WCu (space group Pm3̄m) / rev-vdW-DF2 / volume 14 Å³/atom
ordered Ta₀.₅Nb₀.₅N (space group Pmm2) / PBEsol / volume 11 Å³/atom
ZrTiO4 (space group Cm), -2.4% biaxial strain in the (010) plane / rigid-ion Morse (force field) / volume 13 Å³/atom
ordered Sn₀.₂₅Ge₀.₇₅ (space group P3m1) / PET-OMAD-S (machine-learned potential) / volume 26 Å³/atom